PBE+D3(BJ) predicts that 2H-SnS₂ (+2.25% shear, axes [112̄0] and [0001]) has an energy relative to the unstrained structure of 0.397 meV atom⁻¹ and a σ_shear of 0.248 GPa.

optB86b-vdW gives a free-standing 2D crystal of WMoSe₄ an average electron effective mass of 0.46 m0.

PBE+D3 predicts that Al₃NPAs in P3m1, no. 156 has a volume per atom of 18 Å³/atom.

DFT-r2SCAN predicts that Hf₂TiGeO₈ in P2, no. 3 has an E_form of -3.2 eV per atom.

BLYP+D4 predicts that cubic perovskite LaAlO₃ (ε_biax = +0.75% in the (001) plane) has an energy relative to the unstrained structure of 1.375 meV atom⁻¹ and a direction-averaged in-plane stress σip (positive for tension) of 2.646 GPa.

BLYP+D3 predicts that a free-standing 2D crystal of Al₆TeSe₃S₂ (in the unit cell of Ga₆TeSe₃S₂) (remark: doubtful) has a VBM depth below vacuum of 5.4 eV.

DFT (LDA) predicts that Sc₂GaAlO₆ in R3, no. 146 has an average electron effective mass of 2.68 m0.

DFT-PBEsol predicts that LiCu₃O₈ in Amm2, no. 38 has an E_form of -0.4 eV per atom.